{"compound": "La2BiO2", "space_group": "Cmce, No. 64", "method": "HSE06 with spin-orbit coupling", "difference between the direct and fundamental band gaps (HSE06+SOC) [eV]": 0.19, "decrease in the HSE06 bandgap on including SOC [eV]": 0.10}
{"compound": "BaCd2As2", "space_group": "I4/mmm, No. 139", "method": "r²SCAN+rVV10", "G [GPa]": 21, "E-modulus [GPa]": 55}
{"compound": "Cd4Te2SeS", "space_group": "Pc, No. 7", "method": "r²SCAN+rVV10", "ΔHf [eV/atom]": -0.62}
{"compound": "GeSiO4", "space_group": "Cmmm, No. 65", "method": "r2SCAN meta-GGA", "ΔHf [eV/atom]": -2.33}
{"compound": "Nb11VSi11B", "space_group": "Amm2, No. 38", "method": "r2SCAN meta-GGA", "ρ_calc [g/cm³]": 6.48, "energy above the lowest-energy combination of other phases [meV/atom]": 93, "cohesion energy [eV/atom]": 6.11, "total density of states (TDOS) at EF [per eV per atom]": 0.47}
{"compound": "NiPd3Si4", "space_group": "P2_1/m, No. 11", "system": "(012)-oriented surface", "method": "the study of adsorption in HSE06 (starting from r²SCAN's structures)", "adsorption energy E_ads of CO calculated with the HSE06 hybrid functional [eV]": -0.69}
{"compound": "Ra3(AsO4)2", "space_group": "P-3m1, No. 164", "method": "r2SCAN meta-GGA", "remark": "without LO-TO splitting", "top zone-centre optical mode [cm⁻¹]": 844}
{"compound": "Zn2NF", "space_group": "I-42d, No. 122", "system": "(114)-oriented surface", "method": "r²SCAN+rVV10", "E_surf [J m-2]": 1.06}
{"compound": "Ba3ZnRu2O9", "space_group": "P63/mmc", "method": "HSE06 hybrid DFT", "theoretical band gap Eg [eV]": 2.71}
{"compound": "Bi4MgO9", "space_group": "P2/c, No. 13", "method": "r2SCAN meta-GGA", "K0 [GPa]": 91}
{"compound": "GdBi17Sb6Se36", "space_group": "Pm, No. 6", "method": "r²SCAN+rVV10", "G [GPa]": 11, "E-modulus [GPa]": 31}
{"compound": "Ga4Si3P3N13", "space_group": "P-43n, No. 218", "method": "DFT (PBEsol)", "theoretical band gap Eg [eV]": 2.82}
{"compound": "Li4AgI5", "space_group": "Pna2_1, No. 33", "method": "r²SCAN+rVV10", "magnetic moment [μB/atom]": 0.00}
{"compound": "NiPt2S6", "space_group": "P-31m, No. 162", "method": "r²SCAN+rVV10", "ΔHf [eV/atom]": -0.39}
{"compound": "BaThCuZnSi2", "space_group": "P3m1", "method": "DFT (PBEsol)", "K0 [GPa]": 74}
{"compound": "Sr32Mg15SiP32", "space_group": "Cm, No. 8", "method": "LAK", "theoretical fundamental gap including spin–orbit effects [eV]": 0.87}